DFT results

NiSn (space group P63/mmc, #194) was studied in DFT-r2SCAN, where its calculated band gap equals 0.00 eV.
Within r2SCAN+D3(BJ), CuAlTe2 (space group I-42d) is found to have a calculated band gap of 1.75 eV. Measurements on it find a band gap of 2.06 eV (chalcopyrite, 300 K).
Within DD-PBE0+SOC, Li4AgAu3S4 (space group C2/m) is found to have a calculated band gap of 2.25 eV.
Within DFT-HSE06, CsKNaSb (space group P-3m1, #164) is found to have a calculated band gap of 0.97 eV.
Within DFT-HSE06, CaAgSi3 (space group I4mm, #107) is found to have a calculated band gap of 0.00 eV.
Within v2-sregTM, LiZnSBr (space group P3m1) is found to have a calculated band gap of 2.77 eV.
alpha-SnS (space group Pnma, #62) (+3% equibiaxial strain in (001)) was studied in DFT-HSE06, where its calculated band gap equals 1.54 eV. Experiment gives unstrained SnS (Pnma) a band gap of 1.1 eV.
SrMgZnIn2 (space group I-4m2) was studied in DFT-HSE06, where its calculated band gap equals 0.00 eV.
Pb2CdSSe2 (space group P-3m1) was studied in DFT-HSE06, where its calculated band gap equals 1.09 eV.
Within DFT-PBEsol, Sn2Pb3S2Te3 (space group Cm, #8) (remark: doubtful: the gap is so narrow that the bands may be crossed or inverted) is found to have a calculated band gap of 0.11 eV.
SO3 (space group P21/c, #14) (under +3% shear between [001] and [010]) was studied in HSE06+D3(BJ), where its calculated band gap equals 7.78 eV.
ordered In0.2Ga0.8P0.8Sb0.2 (space group R3m, #160) (constrained to the InGa4As4Sb lattice) was studied in DFT-HSE06 (remark: doubtful), where its calculated band gap equals 0.21 eV.